Computed values

## Pb2FePuO8 in Cmmm
r2SCAN shifted to the HSE06 gap results
calculated absorption onset relative to the band gap: 0.35 eV
direct optical absorption onset E_onset at 10 μm⁻¹: 3.57 eV
α_direct at λ = 589 nm: 0.00 per μm
limiting efficiency of a 0.5-micrometre-thick solar cell based on the direct absorption spectrum: 8.6 %

## AlGa4In3Sr2 in #115
r2SCAN meta-GGA results
strontium 4d density of states at the Fermi energy per eV per strontium atom: 0.16
indium 5s density of states at the Fermi energy per eV per indium atom: 0.038
indium 5p density of states at the Fermi energy per eV per indium atom: 0.15
gallium 4s density of states at the Fermi energy per eV per gallium atom: 0.038
gallium 4p density of states at the Fermi energy per eV per gallium atom: 0.18
aluminum 3p density of states at the Fermi energy per eV per aluminum atom: 0.17

## MnBaAsF in #129
r2SCAN meta-GGA results
G: 32.1 GPa
E: 80.3 GPa
Poisson's ratio σ: 0.25
density ρ: 5.44 g/cm³
modulus of hydrostatic compression: 53.2 GPa
Ranganathan–Ostoja-Starzewski anisotropy index: 0.35

## AlAuBaGe2 in #107
r2SCAN meta-GGA results
Al quadrupolar coupling magnitude: 4.84 MHz
highest Al NQR frequency: 1.45 MHz
Vzz at the Ge nucleus: -9.13 ×10²¹ V/m²
Ge quadrupolar asymmetry parameter ηQ: 0.64
Ge quadrupolar coupling magnitude: 43.3 MHz
highest Ge NQR frequency: 6.97 MHz

## Zn3Au12Cu in #123
r2SCAN meta-GGA results
imaginary part of the dielectric constant due to interband transitions at 3 eV: 9.8
imaginary part of the dielectric constant due to interband transitions at 5 eV: 4.7

## CaCsAsO4 in #11
r2SCAN meta-GGA results
Ca quadrupolar coupling magnitude: 1.61 MHz
highest Ca NQR frequency: 0.331 MHz
Vzz at the As nucleus: 3.10 ×10²¹ V/m²
As quadrupolar asymmetry parameter ηQ: 0.69
As quadrupolar coupling magnitude: 23.3 MHz
highest As NQR frequency: 12.6 MHz

## InPtMg6 in #166
r2SCAN meta-GGA results
Pt 5d orbital occupancy per atom: 9.4
occupied Pt 5d band center relative to the Fermi level: -3.38 eV
In 5s orbital occupancy per atom: 1.7
occupied In 5s band center relative to the Fermi level: -6.01 eV
In 5p orbital occupancy per atom: 3.9
occupied In 5p band center relative to the Fermi level: -2.76 eV

## C3H8Cl5N2NaO2Os in #2
r2SCAN+rVV10 results
energy above the convex hull: 174 meV/atom
cohesion energy: 4.02 eV atom⁻¹
density ρ: 2.84 g/cm³
SOC-corrected formation energy: -0.685 eV atom⁻¹